## O-deficient site (V_O) with added H close to the a-HfO₂/a-In₃GaZn₂O₈ interface, z = 0.0 Å into amorphous HfO₂, with z = 0 at interface 2
HSE06 results
remark: one site in one model; one charge is only metastable; the glass itself may hold the carrier; the passivant doesn't stay bonded at the defect; includes a wider rearrangement of the stack; this method missed its lab check
(+3/+1) charge transition level above the a-In₃GaZn₂O₈ VBM: 2.75 eV